Computed values

Q: What does HSE06 hybrid DFT give for Au_i in bixbyite In2O3 (remark: a lower state may be missing; a further charge may be stable; this method missed its lab check)?
A: The lowest thermodynamically stable charge state is 0.00 e.

Q: What does rev-vdW-DF2//r²SCAN+rVV10 give for the reaction O-H* + HfCl4 → O-HfCl3* + HCl at a full inhibitor layer of acetic acid (bound by AcOH + OH* → C2H3O2* + H2O; 5.6 per nm²), less one molecule per cell, on Cu2O(100) with 5.6 bridging OH per nm² (a model of copper's native oxide) (1.43 nm² cell) (remark: not checked against measurements)?
A: The reaction energy between isolated reactants and isolated products is -0.77 eV.

Task: estimate the r²SCAN+rVV10 result for wurtzite ZnO:In with 12.5% cation-site substitution and 6.25% of cation sites vacant for charge compensation (unstressed single-domain crystal, disorder represented by a single Zn39In6O48 quasirandom cell) (remark: this method missed its lab check).
Answer: d33 19.4 pm/V, d31 -7.9 pm/V, d15 -12.3 pm/V and d33,f (clamped film, along c) 10.04 pm/V

Q: What does r2SCAN meta-GGA give for monoclinic β-Ga2O3 (C2/m) with 5.56% of the O atoms replaced by Br (3.2×10²¹ cm⁻³) (periodic array of neutral dopants, site beside 3 Ga (1 of them tetrahedral), at the undoped r2SCAN lattice) (remark: the same calculation in HSE06 missed its lab check; forms that distort the whole host were lower)?
A: The Δm*_opt/m*_opt due to SOC (rigid-band undoped host, same electron count) is 0.0 %.

Q: What does RPBE//rev-vdW-DF2 give for an adlayer of acac on Al/Co-terminated CoAl(110) (1.6 nm² cell, acac: acetylacetonate) (remark: not checked against measurements; the program warned about an electronic state)?
A: The ΔEf per adsorbate at θ = 0.6 nm⁻² (ref. CH4(g), H2O(g), H2(g)) is 6.17 eV and the ΔEf per adsorbate at θ = 1.9 nm⁻² (ref. CH4(g), H2O(g), H2(g)) is 6.26 eV.

Task: estimate the RPBE + defect scattering theory result for interstitial Mo in MoSi2 (I4/mmm) (remark: not checked against measurements; only the initial slope, as a whole at.% may add far less; a host atom left its site as it relaxed; may not be converged with the cell's size).
Answer: Δρ0,avg/c in the dilute limit 180 μΩ cm per at.%

Q: What does transition-state theory on r²SCAN+rVV10 (no better than guessing on published processes) give for the initial uptake of tetrakis(dimethylamido)molybdenum after the inhibitor bis(dimethylamino)dimethylsilane (100 Pa; a full layer wherever it stays) on uncovered Mo(110) vs. NH2/NH-terminated amorphous Si3N4 (4.3 and 4.3 per nm² respectively) (precursor gas at 10 Pa) (remark: this method missed its lab check on sticking probabilities; first steps on ideal surfaces, not a film's selectivity; one patch of a glass that a learned potential made; the reference surface relaxed to a lower form; the slab has a lower form; this approach missed its lab check on selectivity; uptake on Mo(110) may be too high)?
A: The log10 of the relative uptake rate on Mo(110) versus Si3N4 at 150 °C is -16.3, the log10 of the relative uptake rate on Mo(110) versus Si3N4 at 250 °C is -13.6 and the log10 of the relative uptake rate on Mo(110) versus Si3N4 at 350 °C is -11.9.

Q: What does LAK on r²SCAN geometries give for an O atom (bonded to 2 In and 2 Ga; 3.51 Å from the defect) at interstitial H (charge +1; as a hydroxyl; nearest metals In at 2.5 Å, Ga at 2.7 Å, In at 2.7 Å, In at 2.9 Å and Ga at 2.9 Å) in non-crystalline In–Ga–Zn oxide with [In]:[Ga]:[Zn] = 2:1:2 (remark: such values missed their lab check; a learned potential made the glass)?
A: The ¹⁷O NMR quadrupolar coupling parameter C_Q is -2.13 MHz.

Q: What does r²SCAN+rVV10 give for the reaction MoO2Cl* → MoO2* + Cl* (further dissociation; following MoO2Cl2 → MoO2Cl* + Cl*; the grafted Mo is bonded to four Co of the surface) on clean Co(0001) (lateral cell area of 0.84 nm²)?
A: The ΔZPE‡ is -0.02 eV and the ΔZPE of reaction is -0.01 eV.

Q: What does ωB97X-D3(BJ) give for gaseous RhHCl2⁺ (quartet, rearranged, cation of: dichlorohydridorhodium)?
A: The lowest integrated spin density on a single Cl atom (Hirshfeld partitioning) is 0.06 and the highest Hirshfeld atomic spin density on any Cl atom is 0.51.

Task: estimate the CCSD(T)//PBE0-D3(BJ) result for the gas-phase reaction BMe2(dmae) → BMe2 + dmae (dmae: 2-dimethylaminoethoxo) (remark: not checked against measurements).
Answer: bond dissociation energy at 298 K (as an enthalpy) 597.4 kJ/mol

Task: estimate the HSE06 + transition-state theory with a kT/h prefactor result for an O vacancy near the interface of amorphous Al2O3 on β-Ga2O3(-201) (1.1 Å into the β-Ga2O3 from interface 1, total charge +1, reaction: H in the O vacancy → the vacancy + H on a nearby anion) (remark: one path at one site in one model; the products have a lower arrangement; not checked against measurements).
Answer: log10(k_rev/s⁻¹) with zero-point energy correction at 125 °C 9.9 and log10(k_rev/s⁻¹) with zero-point energy correction at 400 °C 11.4

Q: What does r²SCAN with HSE06 band edges give for F_i in bixbyite Y2O3 (remark: a lower state may be missing; a further charge may be stable)?
A: The lowest thermodynamically stable charge state is -1 e.

Q: What does ωB97M-V//ωB97X-D3(BJ) give for dissociative electron attachment to gas-phase CoClBr yielding CoCl⁻ + Br (remark: not checked against measurements)?
A: The Eth (thermochemical, 0 K) is 2.15 eV.

Task: estimate the ωB97M-V//PBE0-D3(BJ) result for the gas-phase reaction ScFCl2 → ScCl2 + F (remark: not checked against measurements).
Answer: bond dissociation energy at 298 K (as an enthalpy) 642.4 kJ/mol, Gibbs free energy of reaction at 298 K and 1 bar 604 kJ/mol, Gibbs free energy of reaction at 500 K and 1 bar 577 kJ/mol and Gibbs free energy of reaction at 700 K and 1 bar 550 kJ/mol

Q: What does r²SCAN+rVV10 give for Mg-doped m-HfO2 (P21/c), 3.12 cat% Mg, with 1.56% compensating O vacancies (coherent with the (111) plane of the polar phase at -3% biaxial strain, in its own most stable orientation, one SQS supercell (Hf31MgO63)) (remark: not checked against measurements; the monoclinic phase is strongly distorted)?
A: The smallest pseudocubic lattice constant is 5.007 Å, the intermediate pseudo-cubic cell parameter is 5.121 Å and the longest pseudocubic lattice parameter is 5.307 Å.